With DFT-PBEsol, we obtain for the step edge parallel to [1-10] between (110) terraces of WSi2 (tungsten disilicide) (C11b structure, unreconstructed, one layer high, from the vicinal (2 2 -1) surface with terraces 15.6 Å wide, lowest-energy edge termination in PBEsol at midway chemical potentials, whose least coordinated atom is Si with 5 neighbours, with 1 more Si atom per period than the crystal and its terraces would have, for the W atom with 9 neighbours within 3.13 Å) an outward displacement from the bulk position normal to the vicinal surface of -0.05 Å, a mean signed deviation of bond lengths from their bulk values of -0.9 % and an occupied d-band center relative to the Fermi level of -2.61 eV.